Al3GaPAs2Sb (Cm)
functional: DFT (PBEsol)
remark: doubtful
electron effective mass m*: 0.32 m0

(0 0 1) D1a WNi4 surface, 7.1-Å-thick slab
functional: DFT (LDA)
near-Fermi-level density of states (DOS, window half-width ≈ 0.2 eV): 0.951 states/eV per atom

(1 1 0) B2 TiRu surface (Pm-3m), 12.9-Å-thick slab
functional: PET-MAD-S 1.6 (machine-learned potential)
surface energy σ: 2.8 J/m2

NiAs-type manganese telluride
functional: DFT (PBE)
remark: not the ground state
near-Fermi-level density of states (DOS, window half-width ≈ 0.4 eV): 0.760 states/eV per atom
spin polarisation of the electronic states near the Fermi level: -14.91 %
highest spin moment of any atom: 3.803 μB
measured: ordered moment = 5 μB (NiAs type, for Mn)